B2 LuAu by r2SCAN meta-GGA => formation energy from the elements -0.9 eV/atom
Al2AsSb (space group R3m) by DFT-LDA => formation energy from the elements -0.3 eV/atom
Ba8Pb2AsP (space group Amm2) by DFT (PBE) => formation energy from the elements -0.6 eV/atom
HfSiC2 (space group R3m) by DFT (PBEsol) (remark: doubtful: it includes the strain energy of another functional's geometry) => formation energy from the elements 0.0 eV/atom